Formula  Space group  Theory  Remark  Average volume per atom [Å^3/atom]
Cs2SbOF5  I4mm, tetragonal  DFT (PBEsol)  doubtful: two programs disagree under PBEsol  21.6
Al4SbAs3  Pm-3m, cubic  hybrid DFT (HSE06)  -  19.5